DFT results

Task: estimate the PBEsol on HSE06 geometries result for the complex formed by a B-on-C substitution and Si on the C site in 4H-silicon carbide (4H polytype, charge 0, spin 1/2, on the quasi-cubic site of C and the quasi-cubic site of C, about C1 symmetry, nucleus: Si with 4 C at 1.88 to 1.89 Å, 4.78 Å from the atom with the most spin) (remark: the isotropic part lacks core polarization).
Answer: isotropic ²⁹Si hyperfine coupling a -9.96 MHz and axial ²⁹Si hyperfine coupling b (A∥ = a + 2b) -1.81 MHz

Task: estimate the HSE06 result for the complex formed by substitutional C and substitutional In in diamond cubic silicon (charge 0, spin 1/2, about Cs symmetry, nucleus: Si with 4 Si at 2.36 Å, 3.78 Å from the atom with the most spin, mean of 2 alike, the higher in isotropic coupling's size of 2 such) (remark: the cell is far too small for this state; the isotropic part lacks core polarization).
Answer: isotropic ²⁹Si hyperfine coupling a -3.87 MHz and axial ²⁹Si hyperfine coupling b (A∥ = a + 2b) -3.84 MHz

Task: estimate the HSE06 result for Sc on Si's site in beta-Si3N4 in P63/m (charge 0, spin 1/2, about Cs symmetry, nucleus: Si with 4 N at 1.73 to 1.75 Å, 3.33 Å from the atom with the most spin, mean of 4 alike) (remark: the isotropic part lacks core polarization).
Answer: isotropic ²⁹Si hyperfine coupling a 4.75 MHz and axial ²⁹Si hyperfine coupling b (A∥ = a + 2b) -0.50 MHz